Calculated properties

With r²SCAN, we obtain for Ca2SeSO6 (Pmn2_1) (remark: doubtful: it includes the strain energy of another functional's geometry) a ΔE_mix vs. Pnma CaSeO3 and Pnma CaSO3 of 6.273 meV/atom.